Simulation summary

[HSE06 on r2SCAN+rVV10 geometries] bilayer of GaSe-type GaInTe2 (Te-Ga-In-Te from the bottom) on GaSe-type GaInTe2 (Te-In-Ga-Te from the bottom) in AbbA BccB stacking, registry given bottom first, anions in caps (remark: not checked against measurements): difference in mean electrostatic potential at the atomic sites (upper layer minus lower) = -44.3 mV